Simulation summary

Within rev-vdW-DF2, the reaction Co(tmeda)Cl2* → Co(tmeda)Cl* + Cl* on Co/Si-terminated CoSi(100) precovered with 2.6 N(CH3)2 per nm² (1.56 nm² cell, tmeda: tetramethylethylenediamine) (remark: this method missed its lab check on clean surfaces' barriers; an adsorbed state may be short-lived; no saddle was found on the path) is found to have a maximum energy along the proposed reaction path, relative to the adsorbed reactant of 0.21 eV.
Within DFT-r2SCAN, Ga_{Al}-La_{Al} in alpha-aluminium oxide (charge -2, atom: O with 2 Al at 1.77 to 1.86 Å and 1 La at 2.10 Å, 2.1 Å from the defect) is found to have a ground-state Bader charge of O of -1.53 e and a change in O Bader charge relative to the perfect crystal of 0.15 e.
Within r2SCAN with half a core hole, an O atom (neighbours Ga at 1.84 Å (which has 4 O), Zn at 1.96 Å (4 O), In at 2.04 Å (4 O); 2.72 Å from the defect) at an O vacancy (charge +2; the missing O was bonded to 2 In and 1 Zn; nearest metals In at 2.3 Å, In at 2.6 Å, Zn at 2.8 Å, Ga at 2.9 Å and Ga at 3.4 Å) in a-In–Ga–Zn–O with cation ratio In:Ga:Zn = 3:2:1 (1 eV broadening, energy scale calibrated to ZnO's measured peak) (remark: not checked against measurements; a learned potential made the glass) is found to have an O K-edge absorption cross section at the 1st of 3 peaks of 1.11 Mb, a cross section at the 2nd of 3 maxima in the O K-edge NEXAFS of 1.20 Mb and an O K-edge XAS peak height (absolute cross section, 3rd of 3 peaks) of 0.55 Mb.
an individual Os atom on the (110) surface of W was studied in transition-state theory on PBEsol with r2SCAN+rVV10's prefactor (remark: the same calculation in r2SCAN+rVV10 missed its lab check on barriers), where its hopping rate per path in the easiest direction at 25 °C equals 3.7e-06 s⁻¹, its hopping rate per path in the easiest direction at 100 °C equals 0.012 s⁻¹, its hopping rate per path in the easiest direction at 250 °C equals 130 s⁻¹ and its hopping rate per path in the easiest direction at 400 °C equals 22000 s⁻¹.
The reaction GeH3* → GeH2* + H* (decomposition of an adsorbed fragment; the group's H moves to a surface Si atom that is two bonds from its site, and its Ge atom bonds to a surface Si atom that is bonded to its site) at two neighbouring rebonded atoms at a step's foot (Si-GeH3 and Si-H) on otherwise clean Si(001)-2×1 with rebonded SB steps (4.73 nm² cell) was studied in transition-state theory on HSE06-D3(BJ)//r2SCAN+rVV10 (remark: r2SCAN+rVV10 missed its lab check on barriers; a bare dimer is flat rather than buckled in some state; a spin crossing wasn't calculated; its electronic state is in doubt; the steps were kept buckled, though a level form with spins is lower in some methods), where its common logarithm of the reaction rate constant over the barrier (s⁻¹) at T = 400 °C equals 8.3, its common logarithm of the reaction rate constant over the barrier (s⁻¹) at T = 600 °C equals 9.4, its common logarithm of the reaction rate constant over the barrier (s⁻¹) at T = 800 °C equals 10.0 and its common logarithm of the reaction rate constant over the barrier (s⁻¹) at T = 1000 °C equals 10.4.
Nb on Hf's site next to S on O's site in monoclinic HfO2 (P21/c) (in its lowest form at each charge) was studied in DFT-HSE06 (remark: not checked against measurements), where its Ω_rel for q = +1 with E_F at the valence-band maximum equals 0.5 Å³, its relaxation volume for q = +1, E_F at the CBM equals 0.6 Å³, its slope of defect formation energy vs. (001) biaxial tensile strain, charge state +1, Fermi level at VBM equals -176 meV/% and its strain coefficient of the formation energy for uniaxial stress along [100], tension positive, charge state q = +1, E_F = VBM equals 41 meV/%.
Within HSE06 on r2SCAN geometries, an O atom (bonded to 1 In and 3 Zn; 2.84 Å from the defect) at an O vacancy (charge 0; the missing O was bonded to 1 In and 3 Zn; nearest metals Zn at 1.5 Å, In at 1.9 Å, Zn at 2.3 Å, Zn at 2.5 Å and Zn at 3.7 Å) in amorphous In-Ga-Zn oxide (In:Ga:Zn = 2:1:2) (remark: such values missed their lab check; a learned potential made the glass) is found to have a ¹⁷O C_Q of 4.98 MHz.
Within RPBE//r2SCAN+rVV10, the reaction AsH3(g) → AsH2* + H* (dissociative adsorption; AsH2 goes to the In atom and H to the As atom) at a threefold atom at the trench's edge and the dimer atom that it bears (bare In and bare As) on clean InAs(001) beta2(2x4) (2.96 nm² cell) (remark: not checked against measurements) is found to have an adsorption energy before reaction (negative if bound) of 0.02 eV and an energy of reaction, from isolated reactants to product of -0.24 eV.
Within r2SCAN ΔSCF on r2SCAN+rVV10 geometries, a Ge atom (bonded to 4 Mo of the surface) of reacted GeCl4 (split into Ge (on Mo) and 4 × Cl (on Mo)) on bare Mo(110) (coverage 0.89 per nm²) (remark: not checked against measurements; a 3p hole stands in for the 3d one; other products may be lower) is found to have a shift in Ge 3d5/2 core ionisation energy (binding energy plus adsorbate-free surface work function) relative to germanium attached to 4 Cl in GeCl4 gas of -6.98 eV, a germanium 3d5/2 chemical shift (initial-state part, relative to germanium bonded to 4 Cl in GeCl4 vapour, after adding the work function of the surface without adsorbates) of -3.52 eV and a final-state (FS) term of the Ge 3d5/2 CLS (ref. Ge bound to 4 Cl in GeCl4 gas, adsorbate-free surface WF added) of -3.46 eV.
Within PBE0-D3(BJ) on r2SCAN+rVV10 geometries, the reaction Si-O + H2 → Si-H + H-O of one molecule with one Si-O bond in Hf2Si2O5N2 in non-crystalline form (at one 1.59 Å bond picked as typical, with the attacked Si bonded to 2 O and 2 N, and the leaving O to 1 Si and 1 Hf at an angle of 171° to the bond) (remark: barely checked against measurements; a learned potential made the glass; other bonds change too; probably about 0.2 eV too low, to judge by coupled cluster on molecules; the search is unsure in glasses with a metal; the attacked bond doesn't fully break) is found to have a saddle-point energy (isolated molecule + pristine glass taken as zero) of 2.30 eV and an E_act with respect to the molecule's most favorable state next to the bond of 2.61 eV.
Within rev-vdW-DF2, the reaction Ir(MeCp)(cod)* → Ir(cyclo[C(CH2)CHCHCHCH])(cod)* + H* on Ir(211) precovered with 7.7 NH per nm² (1.82 nm² cell, cod: 1,5-cyclooctadiene) is found to have a C–H distance in the transition state, breaking bond of 1.92 Å, a ν_imag of the transition state (magnitude, slab frozen) of 543 cm-1, a net charge on the adsorbate at the saddle point (Bader partitioning) of -0.14 e and a ΔZPE‡ (forward) of -0.21 eV.
Within DFT-r2SCAN, a Ga atom (neighbours O at 1.87, 1.88, 1.90 and 2.02 Å; nearest metal Zn at 2.83 Å; 1.85 Å from the defect) at an O vacancy with one H 3.7 Å away (charge 0; as H on metal; the missing O was bonded to 1 In and 2 Ga; the metals nearest to the vacant site are In at 1.7 Å, Ga at 1.8 Å, In at 2.7 Å, Ga at 2.8 Å and Ga at 3.2 Å) in a-In–Ga–Zn–O with cation ratio In:Ga:Zn = 1:2:1 (remark: not checked against measurements; a learned potential made the glass; it may ionize in a larger cell; this method's Ga and In couplings were 30 to 70% too small in two measured radicals; the isotropic part lacks core polarization; this form is never the stable one in HSE06) is found to have a ⁶⁹Ga Fermi-contact hyperfine constant of 868 MHz, a smallest-magnitude principal value of the ⁶⁹Ga hyperfine tensor of 838 MHz, an intermediate-magnitude principal component of the gallium-69 hyperfine interaction of 841 MHz and a gallium-69 principal hyperfine parameter A of largest magnitude of 924 MHz.
Within HSE06 on r2SCAN geometries, an O atom (bonded to 3 In and 1 Ga; to 3 In without the defect; 2.46 Å from the defect) at interstitial H (charge -1; as H on metal; nearest metals Ga at 1.5 Å, Ga at 1.7 Å, Ga at 2.9 Å, In at 3.0 Å and In at 3.3 Å) in amorphous In-Ga-O with In:Ga = 1:1 (remark: such values missed their lab check; a learned potential made the glass; usually not the lowest form at this charge) is found to have a ¹⁷O C_Q of 3.32 MHz.
V_O+H near the interface of the HfO2/SiO2/Si(001) stack (model 2) (1.0 Å into the amorphous SiO2 from interface 1, the upper (001) face of Si against SiO2) was studied in TASK (remark: one site in one model; shallow levels aren't counted), where its equilibrium trap charge state with E_F at E_v of Si equals 1 e and its stable charge state at the Si CBM equals 0.00 e.
The reaction O-SiCl3* + H2O2 → O-SiCl2(OOH)* + HCl (co-reactant's ligand exchange; following O-H* + SiCl4 → O-SiCl3* + HCl; the grafted Si is bonded to one O of the surface) on α-cristobalite SiO2(101) with 4.9 single silanols per nm² (1.63 nm² cell) was studied in r2SCAN+rVV10 (remark: this method missed its lab check on barriers), where its activation energy E_a measured from the adsorbed state equals 0.86 eV, its transition-state energy relative to the separated reactants equals 0.15 eV and its E_a,rev (from adsorbed products) equals 0.72 eV.
Within TASK, an Al vacancy near the interface of amorphous Al2O3 on amorphous InGaZnO4 (1.8 Å into the amorphous Al2O3 from interface 1) (remark: one site in one model; a metastable level in HSE06; the glass itself may hold the carrier; includes a wider rearrangement of the stack; the same calculation in HSE06 missed its lab check) is found to have an ε(-1/-2) − E_VBM, a-InGaZnO4 of 0.33 eV.
Within DD-r2SCAN, a Sr_{Zr} center in monoclinic zirconium oxide (P21/c, monoclinic) (net spin 0 μB at charge 0 and 1 μB at charge -1, in a metastable form at charge -1) (remark: one charge is never the lowest (negative U); the host also self-traps holes; such values missed their lab check) is found to have a vertical absorption energy for exciting a valence band electron to the defect at charge 0 of 5.86 eV.
Within r2SCAN+rVV10, the band of the symmetric N-H stretch of weakly hydrogen-bonded NH2 bonded to Si (5 modes per cell) at the reacting site before the step Ru(dmbd)(CO)3 → Ru(dmbd)(CO)2* + CO (dmbd = 2,3-dimethylbutadiene) on β-Si3N4(0001) with 6.0 NH2 and 6.0 NH per nm² (1.5 nm² cell) (remark: not checked against measurements) is found to have an IR band intensity per simulation cell (electric field along the surface normal) of 0.0 km/mol.
Within DFT-r2SCAN, Be_{B}-V_{N} in hexagonal boron nitride (at the measured lattice, charge -2) (remark: such values missed their lab check, which had only other elements) is found to have an initial-state B 1s core-level shift (CLS) in binding energy vs. pristine bulk, mean over 2 atoms 1.6 Å from the defect centre of -2.00 eV, an initial-state B 1s core-level shift (CLS) in binding energy vs. pristine bulk, mean over 2 atoms 2.6 Å from the defect centre of -2.48 eV, an initial-state B 1s core-level shift (CLS) in binding energy vs. pristine bulk, mean over 2 atoms 3.2 Å from the defect centre of -2.06 eV, a B 1s XPS binding energy shift from the pristine host (initial-state approximation, one atom 3.3 Å away from the defect center) of -1.23 eV and a B 1s XPS binding energy shift from the pristine host (initial-state approximation, one atom 3.5 Å away from the defect center) of -2.33 eV.
an adlayer of dmbd on Al/Ru-terminated RuAl(110) (1.01 nm² cell, dmbd: 2,3-dimethylbutadiene) was studied in RPBE//rev-vdW-DF2 (remark: not checked against measurements; at best metastable in rev-vdW-DF2; a forced packing, past saturation), where its average E_ads at 4.9 adsorbates/nm², negative for exothermic adsorption equals 2.09 eV.
the gas-phase reaction AlH(CH3)2 + HBr → AlH(CH3)Br + CH4 was studied in transition-state theory with Eckart tunneling on CCSD(T)//ωB97X-D3(BJ) (remark: the same calculation in ωB97M-V missed its lab check on rates; its basis overbinds saddles with such heavy atoms, so the barrier is probably too low), where its log10 k at 100 °C (high-pressure limit, k in cm³ molecule⁻¹ s⁻¹) equals -14.0, its log10 k at 200 °C (high-pressure limit, k in cm³ molecule⁻¹ s⁻¹) equals -13.8, its log10 k at 300 °C (high-pressure limit, k in cm³ molecule⁻¹ s⁻¹) equals -13.6 and its log10 k at 400 °C (high-pressure limit, k in cm³ molecule⁻¹ s⁻¹) equals -13.4.
Within DD-PBE0 on HSE06 geometries, Ca_{Ga}-Mn_{Ga} in gallium(III) nitride (GaN) (charge -1, spin 2, about Cs symmetry, nucleus: Ga with 4 N at 1.91 to 1.97 Å, 3.22 Å from the atom with the most spin, mean of 2 alike) (remark: the isotropic part lacks core polarization) is found to have an A_iso(⁶⁹Ga) of 25.8 MHz and an axial hyperfine coupling constant b of ⁶⁹Ga (with A∥ = a + 2b) of 1.67 MHz.
antipolar orthorhombic (Pbca) HfO2 with Al on 12.5% of the cation sites and compensating vacancies on 3.12% of the O sites (clamped to the polar phase's (001) plane at 0% biaxial strain, in its own lowest orientation, one quasi-random Hf28Al4O62 cell) was studied in r2SCAN+rVV10, where its cell volume per cation equals 32.52 Å³ and its average in-plane normal stress, (σ_1 + σ_2)/2, tension positive equals 4.3 GPa.
Within DFT-HSE06, Si_{Al}-N_{i} in aluminium nitride (AlN) (charge +1, spin 1/2, about Cs symmetry, nucleus: Al with 4 N at 1.87 to 1.89 Å, 4.21 Å from the atom with the most spin, mean of 2 alike) (remark: the isotropic part lacks core polarization) is found to have a ²⁷Al isotropic hyperfine coupling constant of 3.70 MHz and a ²⁷Al anisotropic hyperfine constant b (A∥ = a + 2b) of 0.50 MHz.